DFT results

Crystal & Space group & Case & Method & Remark & Result \\
\hline
SSeI$_4$ & Cmmm, no. 65 & at a pressure of 1 GPa & rev-vdW-DF2 & - & largest I–ligand distance in the first coordination shell 2.809 Å; relative change in volume ΔV/V$_0$ -6.305 % \\
indium iodide InI & Cmcm, no. 63 & -1.6% uniaxial deformation along [010] & DFT (r2SCAN) & - & largest I–ligand distance in the first coordination shell 3.483 Å; average strain perpendicular to the loading direction 0.315 % \\
tetragonal PdLi$_2$I$_6$ & #139 & under 1 GPa & DFT (PBE) & doubtful & largest I–ligand distance in the first coordination shell 2.991 Å \\
In2ClI & Amm2 & +1.5% uniaxial strain along [010] & rev-vdW-DF2 & - & largest I–ligand distance in the first coordination shell 3.332 Å; average strain perpendicular to the loading direction -0.574 % \\